Calculated properties

Formula  System  Method  Remark  Result
(101) facet of SiO<sub>2</sub> (α-cristobalite) terminated by NH<sub>2</sub> at an areal density of 4.9 nm⁻²  band of the rock of NH2 bonded to Si (mixed with the motion of the slab's own bonds; Si-N stretch of NH2 bonded to Si; 4 modes per cell) at the reacting site after the step N-H* + HfCl4 → N-HfCl3* + HCl, lateral cell size 1.6 nm²  rev-vdW-DF2  such values missed their lab check in r2SCAN+rVV10; one of several forms of this termination; the product may have lower forms  intensity-weighted average harmonic wavenumber 884 cm^-1
β-Si<sub>3</sub>N<sub>4</sub>(10-10) with NH<sub>2</sub> and NH coverages of 4.5 and 4.5 nm⁻²  band of the N-H stretch of hydrogen-bonded NH bonded to Hf and Si (one mode per cell) at the reacting site after the step N-H* + HfCl4 → N-HfCl3* + HCl, lateral cell size 1.3 nm²  r2SCAN+rVV10  such values missed their lab check in r2SCAN+rVV10; the product may have lower forms  harmonic vibrational frequency 3400 cm^-1; harmonic vibrational frequency upon H-to-D isotopic substitution 2484 cm^-1
Si(110) covered with hydrogen except at the reacting site  band of the bend of SiH bonded to three Si (8 modes per cell) beside the reacting site before the step GaCl3(g) → GaCl2* + Cl* (at two bonded surface atoms (bare Si and bare Si)), lateral cell size 1.3 nm²  r2SCAN+rVV10  -  intensity-weighted average harmonic wavenumber 627 cm^-1; harmonic vibrational frequency upon H-to-D isotopic substitution 469 cm^-1
hydroxylated m-HfO<sub>2</sub>(-111) with 2.3 terminal and 2.3 bridging OH groups per nm²  gain peak (mostly the O-H stretch of hydrogen-bonded OH bonded to two Hf) in the infrared difference spectrum (after less before, reacting groups only, field normal to the surface, 20 cm-1 line width) of the step O-H* + SiH3(NSi2H6) → O-SiH3* + disilazane, lateral cell size 1.3 nm²  r2SCAN+rVV10  such values missed their lab check in r2SCAN+rVV10; the product may have lower forms  harmonic vibrational frequency 3231 cm^-1